formula; space group; method; result
La4Ba3O9; R3; r2SCAN; "per-atom electron population of the occupied O(2p) states 5.0; barycentre of the filled part of the O 2p band referenced to the valence band edge Ev -1.17 eV"
Ba8RhPdPt2; Cmmm; r2SCAN; "per-atom electron population of the occupied Ba(5p) states 6.0; occupied Ba 5p band center relative to the Fermi level -13.94 eV; per-atom electron population of the occupied Rh(4d) states 9.1; occupied Rh 4d band center relative to the Fermi level -1.50 eV; per-atom electron population of the occupied Pd(4d) states 9.7; occupied Pd 4d band center relative to the Fermi level -2.62 eV"
Ti3CoCu2S8; R-3m; r2SCAN; "per-atom electron population of the occupied Cu(3d) states 9.6; occupied Cu 3d band center relative to the Fermi level -2.61 eV; per-atom electron population of the occupied Co(3d) states 7.7; occupied Co 3d band center relative to the Fermi level -1.88 eV; per-atom electron population of the occupied Ti(3d) states 2.6; occupied Ti 3d band center relative to the Fermi level -3.46 eV"
AlTa5B2; I4/mcm; r2SCAN; "per-atom electron population of the occupied Ta(5d) states 4.0; occupied Ta 5d band center relative to the Fermi level -2.13 eV; per-atom electron population of the occupied Al(3p) states 2.5; occupied Al 3p band center relative to the Fermi level -2.47 eV; per-atom electron population of the occupied B(2p) states 2.6; occupied B 2p band center relative to the Fermi level -3.35 eV"
C6H2N3Cl3; P21; r²SCAN+rVV10; "per-atom electron population of the occupied Cl(3p) states 5.0; barycentre of the filled part of the Cl 3p band referenced to the valence band edge Ev -3.40 eV"
Ga2Ni2MgY; P-3m1; r2SCAN; "per-atom electron population of the occupied Y(4d) states 2.0; occupied Y 4d band center relative to the Fermi level -2.23 eV; per-atom electron population of the occupied Ni(3d) states 8.9; occupied Ni 3d band center relative to the Fermi level -1.82 eV; per-atom electron population of the occupied Ga(4s) states 1.3; occupied Ga 4s band center relative to the Fermi level -6.78 eV"
GaZnFe14; Cmmm; r2SCAN; "per-atom electron population of the occupied Fe(3d) states 6.8; occupied Fe 3d band center relative to the Fermi level -2.41 eV; per-atom electron population of the occupied Zn(3d) states 9.9; occupied Zn 3d band center relative to the Fermi level -7.58 eV; per-atom electron population of the occupied Ga(4s) states 1.3; occupied Ga 4s band center relative to the Fermi level -7.70 eV"
AlZn2Rh4Mg; P4/mmm; r2SCAN; "per-atom electron population of the occupied Rh(4d) states 8.7; occupied Rh 4d band center relative to the Fermi level -2.09 eV; per-atom electron population of the occupied Zn(3d) states 10; occupied Zn 3d band center relative to the Fermi level -6.74 eV; per-atom electron population of the occupied Al(3p) states 2.3; occupied Al 3p band center relative to the Fermi level -3.69 eV"
Sn3In4O12; P-1; r2SCAN; "per-atom electron population of the occupied In(5s) states 0.6; barycentre of the filled part of the In 5s band referenced to the valence band edge Ev -4.66 eV; per-atom electron population of the occupied In(5p) states 0.7; barycentre of the filled part of the In 5p band referenced to the valence band edge Ev -2.88 eV; per-atom electron population of the occupied Sn(5s) states 0.7; barycentre of the filled part of the Sn 5s band referenced to the valence band edge Ev -6.17 eV"
Li3BiMg2O6; C2/m; r2SCAN; "per-atom electron population of the occupied Bi(6s) states 0.9; barycentre of the filled part of the Bi 6s band referenced to the valence band edge Ev -8.21 eV; per-atom electron population of the occupied Bi(6p) states 1.2; barycentre of the filled part of the Bi 6p band referenced to the valence band edge Ev -3.71 eV; per-atom electron population of the occupied O(2p) states 5.2; barycentre of the filled part of the O 2p band referenced to the valence band edge Ev -1.58 eV"
BiAc6O12; R-3; r2SCAN; "per-atom electron population of the occupied Ac(5f) states 0.4; occupied Ac 5f band center relative to the Fermi level -1.20 eV; per-atom electron population of the occupied O(2p) states 4.8; occupied O 2p band center relative to the Fermi level -1.27 eV"
Al4Ga2IrLa; P4/mmm; r2SCAN; "per-atom electron population of the occupied La(5d) states 2.2; occupied La 5d band center relative to the Fermi level -2.48 eV; per-atom electron population of the occupied La(4f) states 0.2; occupied La 4f band center relative to the Fermi level -1.43 eV; per-atom electron population of the occupied Ir(5d) states 8.3; occupied Ir 5d band center relative to the Fermi level -3.29 eV"
struvite-type TlMgAsO4·6H2O; -; r²SCAN+rVV10; "per-atom electron population of the occupied Tl(6s) states 2.0; barycentre of the filled part of the Tl 6s band referenced to the valence band edge Ev -2.40 eV; per-atom electron population of the occupied Tl(6p) states 0.5; barycentre of the filled part of the Tl 6p band referenced to the valence band edge Ev -1.88 eV; per-atom electron population of the occupied H(1s) states 0.4; barycentre of the filled part of the H 1s band referenced to the valence band edge Ev -6.49 eV"
CeTl3Br7; Cm; r²SCAN+rVV10; "per-atom electron population of the occupied Tl(6s) states 1.9; barycentre of the filled part of the Tl 6s band referenced to the valence band edge Ev -3.42 eV; per-atom electron population of the occupied Tl(6p) states 0.8; per-atom electron population of the occupied Ce(5d) states 2.0; per-atom electron population of the occupied Ce(4f) states 1.0; barycentre of the filled part of the Ce 4f band referenced to the valence band edge Ev -1.03 eV"
Pt2AsO6; P42/mnm; r2SCAN; "per-atom electron population of the occupied Pt(5d) states 7.6; occupied Pt 5d band center relative to the Fermi level -4.69 eV; per-atom electron population of the occupied As(4s) states 1.0; occupied As 4s band center relative to the Fermi level -10.69 eV; per-atom electron population of the occupied As(4p) states 1.2; occupied As 4p band center relative to the Fermi level -7.82 eV"
GaLa6Te5; C2/m; r²SCAN+rVV10; "per-atom electron population of the occupied Ga(4p) states 2.3; occupied Ga 4p band center relative to the Fermi level -0.94 eV; per-atom electron population of the occupied Te(5s) states 1.6; occupied Te 5s band center relative to the Fermi level -12.07 eV; per-atom electron population of the occupied Te(5p) states 4.4; occupied Te 5p band center relative to the Fermi level -3.80 eV"
PuSr2KO6; P21/c; r²SCAN+U; "per-atom electron population of the occupied O(2p) states 4.8; barycentre of the filled part of the O 2p band referenced to the valence band edge Ev -1.72 eV"
CrTiAs; Pnma; r2SCAN; "per-atom electron population of the occupied Ti(3d) states 3.0; occupied Ti 3d band center relative to the Fermi level -2.08 eV; per-atom electron population of the occupied Cr(3d) states 5.2; occupied Cr 3d band center relative to the Fermi level -2.37 eV; per-atom electron population of the occupied As(4s) states 1.5; occupied As 4s band center relative to the Fermi level -12.60 eV"
In2Pd9Ti; P4/mmm; r2SCAN; "per-atom electron population of the occupied In(5p) states 1.9; occupied In 5p band center relative to the Fermi level -3.65 eV"
Mn2Pd8In; C2/m; r2SCAN; "per-atom electron population of the occupied Mn(3d) states 5.4; occupied Mn 3d band center relative to the Fermi level -3.19 eV; per-atom electron population of the occupied Pd(4d) states 9.4; occupied Pd 4d band center relative to the Fermi level -2.68 eV; per-atom electron population of the occupied In(5s) states 1.1; occupied In 5s band center relative to the Fermi level -6.31 eV"
α-BiBO; C2; r2SCAN; "per-atom electron population of the occupied O(2p) states 4.9; barycentre of the filled part of the O 2p band referenced to the valence band edge Ev -3.11 eV"
Rb2NiPt2Se4; Fmmm; r²SCAN+rVV10; "per-atom electron population of the occupied Se(4p) states 4.6; barycentre of the filled part of the Se 4p band referenced to the valence band edge Ev -3.69 eV"
Rb2MnSeS2; C2/m; r²SCAN+rVV10; "per-atom electron population of the occupied Rb(4p) states 6.0; barycentre of the filled part of the Rb 4p band referenced to the valence band edge Ev -10.60 eV; per-atom electron population of the occupied Mn(3d) states 5.5; barycentre of the filled part of the Mn 3d band referenced to the valence band edge Ev -2.82 eV; per-atom electron population of the occupied Se(4p) states 4.8; barycentre of the filled part of the Se 4p band referenced to the valence band edge Ev -1.59 eV"
AuPd2ZnO6; Cmmm; r2SCAN; "per-atom electron population of the occupied Zn(3d) states 10; occupied Zn 3d band center relative to the Fermi level -5.94 eV; per-atom electron population of the occupied Pd(4d) states 8.0; occupied Pd 4d band center relative to the Fermi level -4.39 eV; per-atom electron population of the occupied Au(5d) states 8.7; occupied Au 5d band center relative to the Fermi level -5.72 eV"
Pt2RhV; Ama2; r2SCAN; "per-atom electron population of the occupied V(3d) states 3.8; occupied V 3d band center relative to the Fermi level -2.48 eV; per-atom electron population of the occupied Rh(4d) states 8.2; occupied Rh 4d band center relative to the Fermi level -3.09 eV; per-atom electron population of the occupied Pt(5d) states 8.9; occupied Pt 5d band center relative to the Fermi level -4.12 eV"
CdBeSe2; Cm; r2SCAN; "per-atom electron population of the occupied Cd(4d) states 10; barycentre of the filled part of the Cd 4d band referenced to the valence band edge Ev -8.15 eV; per-atom electron population of the occupied Se(4p) states 4.8; barycentre of the filled part of the Se 4p band referenced to the valence band edge Ev -2.55 eV"
Li2MnCr(PO4)2; P21/m; r²SCAN+U; "per-atom electron population of the occupied O(2p) states 5.1; barycentre of the filled part of the O 2p band referenced to the valence band edge Ev -5.80 eV"
C8H16Cl2N2OPtS; P-1; r²SCAN+rVV10; "per-atom electron population of the occupied N(2p) states 3.5; barycentre of the filled part of the N 2p band referenced to the valence band edge Ev -5.19 eV; per-atom electron population of the occupied H(1s) states 0.7; barycentre of the filled part of the H 1s band referenced to the valence band edge Ev -5.46 eV; per-atom electron population of the occupied Pt(5d) states 8.5; barycentre of the filled part of the Pt 5d band referenced to the valence band edge Ev -2.38 eV"
Ti2ULi6N6; P-31m; r2SCAN; "per-atom electron population of the occupied U(6d) states 2.0; occupied U 6d band center relative to the Fermi level -5.03 eV; per-atom electron population of the occupied U(5f) states 2.8; occupied U 5f band center relative to the Fermi level -2.30 eV; per-atom electron population of the occupied Ti(3d) states 2.3; occupied Ti 3d band center relative to the Fermi level -3.74 eV"
BaSrSe2O8; R-3; r2SCAN; "per-atom electron population of the occupied Ba(5p) states 6.0; barycentre of the filled part of the Ba 5p band referenced to the valence band edge Ev -9.95 eV; per-atom electron population of the occupied Se(4p) states 1.4; barycentre of the filled part of the Se 4p band referenced to the valence band edge Ev -4.84 eV; per-atom electron population of the occupied O(2p) states 4.9; barycentre of the filled part of the O 2p band referenced to the valence band edge Ev -1.77 eV"
HfGd2N3; P-3m1; r2SCAN; "per-atom electron population of the occupied N(2p) states 4.1; occupied N 2p band center relative to the Fermi level -4.02 eV"
Ag3CeI8; R-3m; r²SCAN+rVV10; "per-atom electron population of the occupied Ag(4d) states 9.8; occupied Ag 4d band center relative to the Fermi level -3.22 eV; per-atom electron population of the occupied Ce(5d) states 2.1; per-atom electron population of the occupied Ce(4f) states 1.1; occupied Ce 4f band center relative to the Fermi level -1.10 eV; per-atom electron population of the occupied I(5p) states 5.3"